Simulation summary

crystal  system  functional  remark  energy change of reaction from isolated reactants to adsorbed products [eV]  reaction energy from the separated reactants to the separated products [eV]
amorphous HfO2 with 6.7 OH per nm²  reaction O-H* + ZrCp(NMe2)3 → O-Zr(C5H5)(NMe2)2* + HNMe2 (ZrCp(NMe2)3 = (cyclopentadienyl)tris(dimethylamido)zirconium) at a full inhibitor layer of aniline (bound by aniline + OH* → C6H6N* + H2O; 4.2 per nm²), 1.19 nm² cell  ωB97M-V//r2SCAN+rVV10  not checked against measurements; a surface atom is drawn up, over an unknown barrier; one patch of a glass that a learned potential made  0.86  0.77